Simulation summary

the gas-phase dissociation Zr(vinyl)Cl3⁺ → Zr(vinyl)Cl2⁺ + Cl; ωB97M-V//ωB97X-D3(BJ) (remark: not checked against measurements); ΔE_diss(0 K) 2.52 eV
gas-phase dissociation ZrCl3(OtBu)⁻ → ZrCl2(OtBu) + Cl⁻; ωB97M-V//ωB97X-D3(BJ) (remark: not checked against measurements); ΔE_diss(0 K) 2.44 eV
gas-phase dissociation Rh(Me-amd)(cod)⁺ → Rh(cod)⁺ + Me-amd, Me-amd: N,N'-dimethylacetamidinato, cod: 1,5-cyclooctadiene; ωB97M-V//ωB97X-D3(BJ) (remark: not checked against measurements); ΔE_diss(0 K) 3.35 eV
gas-phase dissociation TiF4(OMe2)⁺ (in loosely held pieces) → TiF3(OMe2) + F⁺; ωB97M-V//ωB97X-D3(BJ) (remark: not checked against measurements); ΔE_diss(0 K) 12.57 eV
the gas-phase dissociation GaH3(PH3)⁺ (in loosely held pieces) → GaH3 + PH3⁺; ωB97M-V//ωB97X-D3(BJ) (remark: not checked against measurements); ΔE_diss(0 K) 2.11 eV
gas-phase dissociation H2O2⁺ → OH⁺ + OH, parent molecule: hydrogen peroxide; ωB97M-V//ωB97X-D3(BJ) (remark: not checked against measurements); ΔE_diss(0 K) 4.59 eV
Ge(NH2)⁻(g) → Ge⁻(g) + NH2(g); ωB97M-V//ωB97X-D3(BJ) (remark: not checked against measurements); ΔE_diss(0 K) 2.63 eV
the gas-phase dissociation COCl2⁺ → CCl2 + O⁺; ωB97M-V//ωB97X-D3(BJ) (remark: not checked against measurements; unsure, as CCSD(T) disagrees); ΔE_diss(0 K) 9.57 eV
gas-phase dissociation TaF5(PMe3)⁻ → TaF4(PMe3)⁻ (as loosely held pieces) + F; ωB97M-V//ωB97X-D3(BJ) (remark: not checked against measurements); ΔE_diss(0 K) 5.60 eV
the gas-phase dissociation HfHF2⁻ → HfHF⁻ + F; ωB97M-V//ωB97X-D3(BJ) (remark: not checked against measurements); ΔE_diss(0 K) 7.15 eV
gas-phase dissociation GaMe(OAc)⁻ → Ga(OAc)⁻ + CH3; ωB97M-V//ωB97X-D3(BJ) (remark: not checked against measurements); ΔE_diss(0 K) 2.59 eV
gas-phase dissociation AlH(OSiMe3)⁻ → AlH⁻ + OSiMe3; ωB97M-V//ωB97X-D3(BJ) (remark: not checked against measurements); ΔE_diss(0 K) 5.35 eV